Computed values

NdWN$_{3}$ (Pna2$_{1}$), gap: own, wavelength: 1550, thickness: 500 by r²SCAN with independent particles and r²SCANh's gap, at 1550 nm (remark: 4f levels left out) → refractive index at 1550 nm, if that lies below the direct gap 3.30, birefringence at 1550 nm, if that lies below the direct gap 0.284
Nb3V3O8 (P21/m), gap: HSE06, wavelength: 1550, thickness: 500 by r²SCAN+U with independent particles and HSE06's gap, at 1550 nm → refractive index at 1550 nm, if that lies below the direct gap 3.06, birefringence at 1550 nm, if that lies below the direct gap 0.971